First-principles data

hexagonal Ba1 Ga2 Ge2 Sr1 (P6₃/mmc) was studied in r²SCAN, where its imaginary part of the interband dielectric function at 0.5 eV equals 12, its imaginary part of the interband dielectric function at 0.75 eV equals 10, its imaginary part of the interband dielectric function at 1 eV equals 9.2, its imaginary part of the interband dielectric function at 1.25 eV equals 9.2, its imaginary part of the interband dielectric function at 1.5 eV equals 9.4 and its imaginary part of the interband dielectric function at 2 eV equals 13.
V7Ga3H2 (Cmmm) was studied in r²SCAN, where its imaginary part of the interband dielectric function at 3 eV equals 17 and its imaginary part of the interband dielectric function at 5 eV equals 7.7.
Within r²SCAN, hexagonal Ni1 P1 Sm1 (P6₃/mmc) is found to have an imaginary part of the interband dielectric function at 0.5 eV of 19, an imaginary part of the interband dielectric function at 0.75 eV of 21, an imaginary part of the interband dielectric function at 1 eV of 19, an imaginary part of the interband dielectric function at 1.25 eV of 18, an imaginary part of the interband dielectric function at 1.5 eV of 18 and an imaginary part of the interband dielectric function at 2 eV of 11.
Within r²SCAN, tetragonal Pd4 Si1 Sr4 (P4₂/n) is found to have an imaginary part of the interband dielectric function at 0.5 eV of 52, an imaginary part of the interband dielectric function at 0.75 eV of 44, an imaginary part of the interband dielectric function at 1 eV of 28, an imaginary part of the interband dielectric function at 1.25 eV of 22, an imaginary part of the interband dielectric function at 1.5 eV of 16 and an imaginary part of the interband dielectric function at 2 eV of 10.
Within r²SCAN, rhombohedral Au4 Hf1 Zn2 (R-3m) is found to have an imaginary part of the interband dielectric function at 3 eV of 7.0 and an imaginary part of the interband dielectric function at 5 eV of 7.1.
trigonal Al1 Ga2 Ni3 (P-3m1) was studied in r²SCAN, where its imaginary part of the interband dielectric function at 0.5 eV equals 3.7, its imaginary part of the interband dielectric function at 0.75 eV equals 1.4, its imaginary part of the interband dielectric function at 1 eV equals 1.4, its imaginary part of the interband dielectric function at 1.25 eV equals 3.3, its imaginary part of the interband dielectric function at 1.5 eV equals 4.2 and its imaginary part of the interband dielectric function at 2 eV equals 6.7.
Within r²SCAN, Y4CSe3 (I4/mmm) is found to have an imaginary part of the interband dielectric function at 3 eV of 4.5 and an imaginary part of the interband dielectric function at 5 eV of 7.6.
trigonal In1 Ir2 Te3 (P-3m1) was studied in r2SCAN+rVV10, where its imaginary part of the interband dielectric function at 0.5 eV equals 52, its imaginary part of the interband dielectric function at 0.75 eV equals 46, its imaginary part of the interband dielectric function at 1 eV equals 32, its imaginary part of the interband dielectric function at 1.25 eV equals 20, its imaginary part of the interband dielectric function at 1.5 eV equals 19 and its imaginary part of the interband dielectric function at 2 eV equals 18.
Within r²SCAN, monoclinic Al3 La3 Ru2 (C2/m) is found to have an imaginary part of the interband dielectric function at 0.5 eV of 54, an imaginary part of the interband dielectric function at 0.75 eV of 51, an imaginary part of the interband dielectric function at 1 eV of 35, an imaginary part of the interband dielectric function at 1.25 eV of 30, an imaginary part of the interband dielectric function at 1.5 eV of 25 and an imaginary part of the interband dielectric function at 2 eV of 23.
orthorhombic Cu1 Sn2 Sr1 (Cmcm) was studied in r²SCAN, where its imaginary part of the interband dielectric function at 0.5 eV equals 28, its imaginary part of the interband dielectric function at 0.75 eV equals 19, its imaginary part of the interband dielectric function at 1 eV equals 14, its imaginary part of the interband dielectric function at 1.25 eV equals 20, its imaginary part of the interband dielectric function at 1.5 eV equals 14 and its imaginary part of the interband dielectric function at 2 eV equals 16.
Within r²SCAN, rhombohedral Ag3 Mg2 Sc2 (R-3m) is found to have an imaginary part of the interband dielectric function at 0.5 eV of 78, an imaginary part of the interband dielectric function at 0.75 eV of 56, an imaginary part of the interband dielectric function at 1 eV of 46, an imaginary part of the interband dielectric function at 1.25 eV of 28, an imaginary part of the interband dielectric function at 1.5 eV of 17 and an imaginary part of the interband dielectric function at 2 eV of 13.
Within r²SCAN, monoclinic La3 Pd8 Zn3 (C2/m) is found to have an imaginary part of the interband dielectric function at 0.5 eV of 60, an imaginary part of the interband dielectric function at 0.75 eV of 46, an imaginary part of the interband dielectric function at 1 eV of 35, an imaginary part of the interband dielectric function at 1.25 eV of 25, an imaginary part of the interband dielectric function at 1.5 eV of 20 and an imaginary part of the interband dielectric function at 2 eV of 17.